DFT results

According to transition-state theory on HSE06-D3(BJ)//r²SCAN+rVV10, the reaction Ge-O-H* + GaMe3 → Ge-O-GaMe2* + CH4 (next cycle's ligand exchange; following O-H* + GeCl4 → O-GeCl3* + HCl and then O-GeCl3* + H2O → O-GeCl2(OH)* + HCl and then O-GeCl2(OH)* + H2O → O-GeCl(OH)2* + HCl and then O-GeCl(OH)2* + H2O → O-Ge(OH)3* + HCl; the grafted Ge is bonded to one O of the surface) on α-cristobalite SiO2(101) with 4.9 single silanols per nm² (1.63 nm² cell) (remark: r2SCAN+rVV10 missed its lab check on barriers) has a log10 of the barrier-crossing rate in s⁻¹ per vacant site from the gas phase at 100 °C and 1 Torr of 0.9, a log10 of the barrier-crossing rate in s⁻¹ per vacant site from the gas phase at 200 °C and 1 Torr of 0.7, a log10 of the barrier-crossing rate in s⁻¹ per vacant site from the gas phase at 300 °C and 1 Torr of 0.6, a log10 of the barrier-crossing rate in s⁻¹ per vacant site from the gas phase at 400 °C and 1 Torr of 0.5, a log10 of the rate constant (s⁻¹) for reaction from the adsorbed state at 100 °C of 3.4 and a log10 of the rate constant (s⁻¹) for reaction from the adsorbed state at 200 °C of 5.4.